Calculated properties

crystal & case & method & remark & result \\
\hline
amorphous In-Zn oxide (In:Zn = 1:1) & Zn atom (bonded to 4 O; 3.54 Å from the defect) at an O vacancy holding one H (charge +1; as H on metal; the missing O was bonded to 3 In and 1 Zn; nearest metals Zn at 1.9 Å, In at 2.2 Å, In at 2.6 Å, In at 2.7 Å and Zn at 2.7 Å) & HSE06 on r2SCAN geometries & such values missed their lab check; a learned potential made the glass & ⁶⁷Zn quadrupolar coupling constant C_Q 27.1 MHz \\
amorphous HfO2 with 6.7 OH per nm² & reaction O-H* + HfCp2Me2 → O-Hf(C5H5)Me2* + CpH (HfCp2Me2 = bis(cyclopentadienyl)dimethylhafnium), 1.19 nm² cell & optB88-vdW//r2SCAN+rVV10 & not checked against measurements; one patch of a glass that a learned potential made & reaction energy from the separated reactants to the adsorbed products -1.10 eV; overall reaction energy, separated reactants to separated products -0.53 eV; ΔE_des (gaseous product) 0.57 eV \\
gas-phase dissociative ionization e⁻ + Re(OMe) → Re⁺ + OCH3 + 2 e⁻ & - & CCSD(T)//ωB97X-D3(BJ) & not checked against measurements & thermochemical threshold at 0 K 10.43 eV \\
α-quartz SiO2 & N substituting for O (N_O), charge -1, atom: Si with 1 N at 1.62 Å and 3 O at 1.65 to 1.66 Å, 1.6 Å from the defect & r²SCAN & - & ground-state Bader charge of Si 3.17 e; Si Bader charge variation ΔQ with respect to the perfect lattice -0.06 e \\